When a (100) slab of SrAu2Al2 in P4/nmm, tetragonal (4.4 Å film) is calculated with PBEsol, the surface energy is 0.98 J/m2.
When a neutral Al-on-Fe antisite in FeGaAl in I4mm (27-atom cell, from the pure elements) is calculated with SevenNet-0 (machine-learned potential), the formation energy is 1.47 eV.
When a C_N center in P4N3Cl11 in R3, rhombohedral (1 in 6) is calculated with PBEsol, the net spin moment of the cell is 1 μB and the largest spin moment on one atom is 0.340 μB.
When a Cu_Ti center in γ-TiAl in P4/mmm, tetragonal (1 in 16) is calculated with PET-OMat-S (machine-learned potential), the substitution energy is 0.69 eV.
When a (010) slab of SrMgH4 in Cmc21, orthorhombic (6.6 Å film) is calculated with PBEsol+D3(BJ) (remark: doubtful: it includes the strain energy of another functional's geometry), the surface energy is 0.59 J/m2.
We ran optB88-vdW on a S_O center (next to 2 Ca and 2 Sn) in Ca3Sn2O7 in Cmc21, orthorhombic (1 in 14) (remark: doubtful: it includes the strain energy of another functional's geometry) and found that its substitution energy is 3.10 eV.
We ran HSE06 on SrLaCuSe3 in P-1, triclinic and found that its calculated widest gap near the Fermi level is 1.492 eV and its calculated gap between filled and empty levels is 1.492 eV.
When a sheet of rhombohedral CrI3 (2 layers) is calculated with r²SCAN+rVV10, the ionization potential is 6.08 eV.
When a sheet of VSn2S5Se in Cm, monoclinic (1 layer) is calculated with HSE06+D3(BJ) (remark: doubtful), the electron affinity is 6.13 eV.
We ran r2SCAN on Li substituting for Mg in MgZnSiO4 in Pmc21 (1 in 4) and found that its net spin moment of the cell is 1 μB and its largest spin moment on one atom is 0.213 μB.
When CuInSn2 in P4/mmm is calculated with PET-OMat-S (machine-learned potential), the elastic constant C44 is 14.00 GPa, the Poisson's ratio (Hill average) is 0.362, the longitudinal speed of sound in a polycrystal is 2.965 km/s, the transverse speed of sound in a polycrystal is 1.379 km/s and the elastic Debye temperature is 161.8 K.
We ran r2SCAN on a (100) slab of LaPdZnGa2 in I-4m2, tetragonal (8.7 Å film) and found that its work function is 3.65 eV.